DFT results

Sr2AlO3F (P4/nmm) / DFT-r2SCAN / static dielectric constant: 11.6
double perovskite Sr₂InOsO₆ / r2SCAN and HSE06 / static dielectric constant: 17.3
calcium yttrium titanium oxide (CaY₃Ti₄O₁₂) (P1) / r2SCAN+U and HSE06 / static dielectric constant: 23.2
InAl2As3 (Cc) / r2SCAN and r2SCAN+rVV10 / static dielectric constant: 11.5
KBS2 (R-3c) / DFT-r2SCAN / static dielectric constant: 6.2
MgVSi₂O₆ (C2/c) / r2SCAN+U and HSE06 / static dielectric constant: 6.2
BiMn₂O₂(PO₄) (Pnma) / r2SCAN+U and HSE06 / static dielectric constant: 15.9
lutetium scandate (P6₃cm) / DFT-r2SCAN / static dielectric constant: 15.9
silver tantalum selenide (Ag₃TaSe₄) (P-43m) / r2SCAN and r2SCAN+rVV10 / static dielectric constant: 5.5
FeV2Se4 (Cm) / r2SCAN+U and HSE06 / static dielectric constant: 19.2
yttrium indium sulfide (YIn₃S₆) (P2₁/m) / DFT-r2SCAN / static dielectric constant: 20.1
calcium cobalt nitride (CaCoN₃) (C2/m) / r2SCAN and HSE06 / static dielectric constant: 11.0
Lu(OH)₂Cl (P2₁/m) / r2SCAN and r2SCAN+rVV10 / static dielectric constant: 9.2
cubic perovskite cesium cadmium chloride / r2SCAN and r2SCAN+rVV10 / static dielectric constant: 9.3
strontium bismuth scandium oxide (Sr₂BiScO₆) (P2₁/c) / DFT-r2SCAN / static dielectric constant: 20.7
chalcopyrite NaPN₂ / DFT-r2SCAN / static dielectric constant: 9.3